Calculated properties

- B-Ta2O5 (space group C2/c), vanadium (V, which isn't a vacancy) on Ta's site: DD-RSH-CAM r_min(V–O), charge state q = -2 1.89 angstrom, displacement of V from the lattice site in charge state -2 0.10 angstrom, r_min(V–O), charge state q = -3 2.01 angstrom, displacement of V from the lattice site in charge state -3 0.12 angstrom